DFT results

We ran LAK on r²SCAN geometries on an In atom (neighbours O at 2.11, 2.12, 2.18 and 2.47 Å; H at 1.76 Å; nearest metal Zn at 3.30 Å; 1.76 Å from the defect) at an O vacancy holding two H (charge 0; as two H on metals; the missing O was bonded to 1 In, 1 Ga and 2 Zn; nearest metals Ga at 1.9 Å, Zn at 2.2 Å, In at 2.4 Å, Zn at 2.5 Å and Ga at 3.5 Å) in amorphous InGaZnO4 (cooled at 3 K/ps) (remark: such values missed their lab check, which had only other elements; a learned potential made the glass) and found that its quadrupole coupling constant C_Q of ¹¹⁵In is 397 MHz and its quadrupolar asymmetry parameter η$_Q$ is 0.26.